Simulation summary

crystal  symmetry  case  functional  remark  ΔH_f [eV atom⁻¹]
NbRu2Ni  P4/mmm  -  SevenNet-0 (machine-learned potential)  -  -0.10
Zn3SnSi2O8  C2/m  -  hybrid DFT (HSE06)  -  -1.90
MoPt₂Se₄Te₂  Cm  -  rev-vdW-DF2  -  -0.28
Ti₂NbMoC₃  Cm  -  RPA@r²SCAN  doubtful: it includes the strain energy of another functional's geometry  -0.67
Mg2Fe3Ga  R-3m  -  hybrid DFT (HSE06)  -  -0.01
Ta₆PdAu  P4/mmm  -  PET-OMAD-S (machine-learned potential)  -  -0.11
Sn2GeTeSe3  P1  P1 order with 42% unlike pairs  BEEF-vdW  doubtful: it includes the strain energy of another functional's geometry  -0.23
Ta₁₂AlSi₅C₆  P6̄2m  -  WC  doubtful: it includes the strain energy of another functional's geometry  -0.58
Sc₂TaFe  Imm2  -  PET-OMat-S (machine-learned potential)  -  -0.03
Hf2Rh4NiPd  Cmmm  -  PET-OMat-S (machine-learned potential)  -  -0.71
Cr₇Si  Pm3̄  -  hybrid DFT (HSE06)  -  0.85
URuSn5  P4/mmm  -  hybrid DFT (HSE06)  doubtful: it includes the strain energy of another functional's geometry  -0.28
Cu4LiAl  C2/m  -  PET-OMAD-S (machine-learned potential)  -  -0.12
Sr₂ZrIrO₆  C2/m  -  MACE-MPA-0 (machine-learned potential)  -  -2.59
Ta8Ru3Cd  P4/mmm  -  MACE-MPA-0 (machine-learned potential)  -  -0.14
CaPbTe2  P4/mmm  -  DFT (r2SCAN)  -  -1.21